Simulation summary

AlBP₂ (space group P3m1, No. 156) by PET-OMat-S (machine-learned potential) => lowest optical phonon at the zone centre (negative if imaginary) 79.82 cm⁻¹
Na₂MnSnCl₆ (space group R3, No. 146) by HISS => lowest optical phonon at the zone centre (negative if imaginary) 74.38 cm⁻¹
ZnN₆ (space group C2, No. 5), +1% uniaxial strain parallel to [100] by GGA-PBEsol => lowest optical phonon at the zone centre (negative if imaginary) 55.87 cm⁻¹, mean electronic relative permittivity 3.072, long-wavelength refractive index (mean over directions) 1.753
HfTi₂Zn (space group P4/mmm, No. 123) by PET-MAD-S 1.6 (machine-learned potential) (remark: doubtful: it relaxed to a cell whose proportions differ from the given one's by over 8%) => lowest optical phonon at the zone centre (negative if imaginary) 118.5 cm⁻¹
YCu5As (space group P4/mmm) by GGA-PBEsol => lowest optical phonon at the zone centre (negative if imaginary) -64.48 cm⁻¹
CsNaMg₂As₂ (space group P4mm, No. 99) by HSE => lowest optical phonon at the zone centre (negative if imaginary) 57.62 cm⁻¹
AgAlSe₂ (space group P3m1, No. 156), +0.75% uniaxial strain parallel to [11̄00] by HSE => lowest optical phonon at the zone centre (negative if imaginary) 37.76 cm⁻¹
Ti₂N₂O (space group I4/mmm, No. 139) by GGA-PBEsol => lowest optical phonon at the zone centre (negative if imaginary) 201.5 cm⁻¹
LaBr2 (space group R3m), +2.4% biaxial strain in the (0001) plane, other dimensions held by rVV10 => lowest optical phonon at the zone centre (negative if imaginary) 84.20 cm⁻¹
GaAlNP (space group P3m1, No. 156), -0.75% uniaxial strain parallel to [112̄0] by GGA-PBEsol => lowest optical phonon at the zone centre (negative if imaginary) 65.52 cm⁻¹
NbAs₂ (space group C2/m, No. 12), (100) plane strained biaxially by +3%, remaining dimensions unchanged by GGA-PBEsol => lowest optical phonon at the zone centre (negative if imaginary) 119.5 cm⁻¹
ZrTaAl (space group Imma, No. 74) by GGA-PBEsol => lowest optical phonon at the zone centre (negative if imaginary) 78.00 cm⁻¹, electron-phonon coupling constant λ 0.658, electrons' mean free path at 300 K 2.563 nm
Td-WSe2 (space group Pmn21) by r2SCAN+D3(BJ) => lowest optical phonon at the zone centre (negative if imaginary) 10.34 cm⁻¹
Ca₂IrNi (space group R3m, No. 160) by rVV10 => lowest optical phonon at the zone centre (negative if imaginary) 125.0 cm⁻¹
TaPt₅ (space group C2/m, No. 12), ε_biax = +1.5% in the (001) plane by EAM (force field) => lowest optical phonon at the zone centre (negative if imaginary) 66.12 cm⁻¹
Na₃H₂At (space group I4/mmm, No. 139), (001) plane strained biaxially by +2%, remaining dimensions unchanged by r²SCAN => lowest optical phonon at the zone centre (negative if imaginary) 55.53 cm⁻¹, mean electronic relative permittivity 3.374, long-wavelength refractive index (mean over directions) 1.837, birefringence (extraordinary less ordinary index) 0.007